| crystal | symmetry | system | functional | result |
|---|---|---|---|---|
| Ag2 Ge1 Hg1 S1 Te3 | #8 | - | r²SCAN+rVV10 | crystallographic density D_x 6.47 g/cm^3; energy relative to the most stable decomposition products 35 meV atom⁻¹; cohesive energy per atom 2.82 eV per atom |
| B1 O4 V1(100) surface | #82 | - | r²SCAN+rVV10 | ionization potential (IP) 8.97 eV |
| La2 Mg1 Mn1 O6 | #148 | - | DFT-r2SCAN | atomic volume 11.6 Å³ per atom |
| Al4 Mn1 Se8 Zn1 | #81 | - | DFT-r2SCAN | crystallographic density D_x 4.14 g/cm^3; energy relative to the most stable decomposition products 1 meV atom⁻¹; cohesive energy per atom 3.81 eV per atom |
| B1 Fe2 Ni1(011) surface | #62 | - | DFT-r2SCAN | surface energy σ 2.43 J m-2 |
| B1 C32 Hf32 | #160 | without spin polarization | DFT-r2SCAN | crystallographic density D_x 12.57 g/cm^3; cohesive energy per atom 8.00 eV per atom; density of states at the Fermi level 0.155 per eV per atom |
| Co5 Ga2 Mn1 | #166 | - | DFT-r2SCAN | heat of formation -0.19 eV per atom |
| Mo1 Rb2 S4 | #62 | neutral S vacancy (V_S), sulfur chemical potential at its upper limit | DFT-r2SCAN | formation energy 2.69 eV |